DFT results

* O vacancy with added F near the interface of amorphous Al2O3 on β-Ga2O3(-201), within non-crystalline Al2O3, 3.1 Å from interface no. 1: HSE06 (remark: one site in one model; shallow levels aren't counted) stable charge across the gap of β-Ga2O3 1 e